Simulation summary

formula  symmetry  case  theory  remark  formation energy [eV/atom]
MoNiCuIr  Pmmm  -  PBEsol  -  0.09
SSeW  -  isolated sheet  PBE  doubtful: it includes the strain energy of another functional's geometry  -0.70